First-principles data

According to rev-vdW-DF2, the reaction cyclo[CCCH2CH2CHCHCH2CH]* + O* → cyclo[CCCH2CH2CCHCH2CH]* + OH* on Rh(211) (remark: not checked against measurements) has a reaction energy for separately adsorbed reactants and products of 0.22 eV. According to ωB97X-D3(BJ), gaseous GaBr3(C2H4)⁻ (doublet, anion of: tribromo(ethylene)gallium) has a distance from central Ga to ligand Br of 2.365 Å, a smallest gallium–carbon internuclear separation (central atom to ligand) of 2.011 Å, a longest center-to-ligand Ga–C distance of 2.863 Å, a θ(Br–Ga–Br) of 108 °, a smallest Br-Ga-C2H4 angle of 102 degrees and a largest Br-Ga-C2H4 angle of 127 degrees. At the r2SCAN+rVV10 level, the reaction MoO2Cl2 → MoO2Cl* + Cl* at a full inhibitor layer of trimethoxy(propyl)silane (bound by Si(nPr)(OMe)3 → SiC5H13O2* + CH2O* + ½ H2; 2.0 per nm²), less one molecule per cell, on Mo(110) (clean surface) (1.54 nm² cell) (remark: not checked against measurements; an unconfirmed saddle) shows a TS energy relative to separated reactants of -5.15 eV and a reaction barrier from the adsorbed state of 0.26 eV. At the HSE06+rVV10 on r2SCAN+rVV10 geometries level, one Sr atom on free-standing pristine monolayer 1H-WS2 (remark: not checked against measurements; assumes that the spin changes freely) shows a penetration barrier through the sheet from the landing site of 8.83 eV. At the ωB97M-V/SMD//B3LYP-D4 level, the aqueous oxidation of the Ge-Ge bond of Ge(OH)3-GeH3 (a cluster model of germanium) by H2O2 (3 further explicit waters, etchant at 1 mol/L, multistep oxidation) (remark: this method missed its lab check; ωB97M-V's barriers for Ge and SiGe are far above those from measured etch rates) shows a gas-phase electronic component of the free-energy barrier at 25 °C of -47.6 kJ mol⁻¹, a continuum solvation correction ΔΔG_solv to the free-energy barrier at 25 °C of 109.3 kJ mol⁻¹, a contribution of the zero-point energy change to the free energy of activation at 25 °C of 4.8 kJ mol⁻¹, a thermal enthalpy term ΔH‡_therm of the Gibbs energy of activation at 25 °C of -4.6 kJ mol⁻¹ and a −TΔS‡ at 25 °C of 63.2 kJ mol⁻¹. According to r2SCAN meta-GGA, As on Nb's site at the coherent twin boundary on (112) in Nb [Im-3m] (after sliding sideways from the ideal structure) (remark: not checked against measurements; the reference site may not be converged) has an E_seg at the site nearest the fault plane, negative for binding of -0.159 eV. According to r2SCAN+rVV10, the band of the wag of H bonded to two Ga (mixed with the bend of GaH bonded to three N; one mode per cell) at the reacting site after the step H2(g) → H* + H* (at an adatom and the nearest rest atom (bare Ga and bare Ga)) on clean GaN(0001)-2×2 with Ga adatoms (1.0 nm² cell) (remark: not checked against measurements; the product may have lower forms; less sure, as it couples to atoms that were held) has an IR intensity per cell with the field normal to the surface of 0.0 km/mol. According to HSE06 hybrid DFT, interstitial H in amorphous InGaZnO4 of low density (5.53 g/cm³) (168-atom sample no. 1) (remark: a learned potential made the glass; the activation energy is too high, to judge by measurements) has an effective long-range hopping barrier with the deepest site as energy zero, charge +1 of 1.24 eV.